Computed values

Formula & Symmetry & Functional & Result \\
\hline
Zr$_2$NiPd & Amm2 & r2SCAN & interband contribution to ε$_2$ at 0.5 eV 71; interband contribution to ε$_2$ at 0.75 eV 59; interband contribution to ε$_2$ at 1 eV 44; interband contribution to ε$_2$ at 1.25 eV 33; interband contribution to ε$_2$ at 1.5 eV 25; interband contribution to ε$_2$ at 2 eV 19 \\
AgAuZn14 & Amm2 & r2SCAN & volume per atom 15 Å3/atom \\
Ba$_2$CaO$_2$Cl$_2$ & I4/mmm & r2SCAN & minimum Ca–O interatomic distance 2.25 Å; minimum Ba–O interatomic distance 2.83 Å; minimum Ca–Cl interatomic distance 2.84 Å \\
CeGdO$_2$Te & I4mm & r2SCAN & magnitude of the O quadrupole coupling constant 0.584 MHz; highest-frequency O NQR line 0.174 MHz; principal component of the electric field gradient at the tellurium site -1.74 ×10²¹ V/m²; asymmetry parameter η of the Te EFG tensor 0.10 \\
CaIrPd & Imma & r2SCAN & perceptual lightness L* 82; redness (a*) 2; b* 2; chroma C* 3 \\
CaNi$_6$Ge$_4$ & P$\bar{6}$m2 & r2SCAN & hyperbolic bandwidth 0.00 eV; interband ε$_2$ averaged over 800–2500 nm 39 \\
Hf2IrGe2 & C2/m & r2SCAN & minimum Ir–Ge interatomic distance 2.45 Å; minimum Hf–Ge interatomic distance 2.73 Å; minimum Hf–Ir interatomic distance 2.77 Å \\
Na$_3$BeAlSi$_2$O$_8$ & P2$_1$2$_1$2 & r2SCAN & stiffness matrix element C$_{44}$ 51.2 GPa; stiffness matrix element C$_{55}$ 70.2 GPa; stiffness matrix element C$_{66}$ 71.6 GPa \\
NaTlIn2Br4 & P2/m & r2SCAN+rVV10 shifted to the HSE06 gap & theoretical absorption onset energy minus bandgap 0.14 eV; direct absorption edge (α = 10 μm⁻¹) 3.15 eV; optical absorption coefficient for vertical transitions at a wavelength of 589 nm 1.7 per μm; theoretical maximum power conversion efficiency of a 0.5 μm thick solar cell from direct absorption 20.1 % \\
CaLaPt4Sn2 & P-6m2 & r2SCAN & Bader volume averaged over Ca sites 12.7 Å^3; Bader volume averaged over La sites 20.4 Å^3; Bader volume averaged over Pt sites 24.1 Å^3; Bader volume averaged over Sn sites 20.3 Å^3 \\
Sr$_3$PtP$_2$ & Pnma & r2SCAN+rVV10 & Bader volume averaged over Sr sites 20.4 Å^3; Bader volume averaged over Pt sites 27.3 Å^3; Bader volume averaged over P sites 33.8 Å^3 \\
La$_6$SiBi$_2$Te$_3$ & C2/m & r2SCAN+rVV10 & tellurium 5p band centre (filled states only, Fermi level at zero) -3.69 eV \\